First-principles data

Formula & Case & Method & Remark & Result \\
\hline
breaking of the silicon-silicon bond in Si(SiH$_{3}$)F$_{2}$-SiH$_{3}$ (a molecular model of silicon) by the OH⁻ ion in water & 1 M etchant, 4 more waters treated explicitly, associative channel & DLPNO-CCSD(T)/CBS//B3LYP-D4 plus ωB97M-V/SMD solvation & this method missed its lab check & ΔG‡ at 25 °C (maximum rise in G from the reactants or any prior minimum) 39.4 kJ/mol; log10 of the per-bond transition state theory rate in s⁻¹ at 25 °C in 1 M etchant 5.9 \\
hydroxylated monoclinic HfO2(001), with 7.6 bridging OH per nm², then modified (OH replaced by Cl: 1.9 per nm²) & recoil ejection of HfCl from the surface, individual trajectory after a 20.37 eV surface-normal kick toward the vacuum on HfCl as a whole, linked to the slab by 5 Hf–O bonds, its Hf located 2.25 Å below the uppermost atom, 1.06 nm² cell at 0 K & r2SCAN molecular dynamics & may be off, as the trajectory didn't conserve energy well & emission angle θ with respect to the surface normal as the HfClO(OH) comes clear 26 °; translational kinetic energy of HfClO(OH) parallel to the surface at the moment of escape 0.69 eV; rotational and vibrational kinetic energy of HfClO(OH) on leaving the surface 1.28 eV; total kinetic energy of the slab atoms at the moment the HfClO(OH) comes clear 3.33 eV; Δr$_{max}$ of the slab atoms as the ejected HfClO(OH) comes clear 3.38 Å \\